First-principles data

- TiSi<sub>4</sub>C<sub>5</sub> (R3m, no. 160), nitrogen incorporated on the carbon sublattice (N<sub>C</sub>) (site 4 of 5), 20% N: GGA-PBEsol a 3.074 Å, lattice constant c 38.90 Å, average of the 4 shortest interatomic distances from the doping site 1.930 Å, relative change in mean atomic volume -2.084 %
- Cd<sub>3</sub>SeTe<sub>2</sub> (I-4m2, no. 119), chlorine incorporated on the selenium sublattice (Cl<sub>Se</sub>), 11.1% Cl: GGA-PBEsol a 4.527 Å, lattice constant c 19.01 Å, average of the 4 shortest interatomic distances from the doping site 2.817 Å, relative change in mean atomic volume 0.705 %
- Ni<sub>4</sub>PtFe<sub>5</sub> (P2/m, no. 10), copper incorporated on the nickel sublattice (Cu<sub>Ni</sub>) (next to 8 Fe, 3 Ni and 1 Pt), 25% Cu: GGA-PBE a 4.473 Å, lattice parameter b 2.582 Å, lattice constant c 10.56 Å, average of the 12 shortest interatomic distances from the doping site 2.589 Å, relative change in mean atomic volume 1.006 %
- MoTaSe<sub>2</sub>Te<sub>2</sub> (P-6m2, no. 187): rev-vdW-DF2 a 3.462 Å, lattice constant c 13.57 Å